First-principles data

According to DFT (r2SCAN), Zr2Al4C5 (space group R-3m) (at 600 K) has a median free path (heat carriers) of 12 nm, a median speed (heat carriers) of 3.9 km/s and a median lifetime (heat carriers) of 3.8 ps.